DFT results

monoclinic BeCu₂GeSe₂S₂ (space group No. 5)
functional: PBEsol+D3(BJ)
remark: doubtful: it includes the strain energy of another functional's geometry
ΔE_mix vs. I-42m BeCu₂GeS₄ and I-42m BeCu₂GeSe₄: 2.766 meV/atom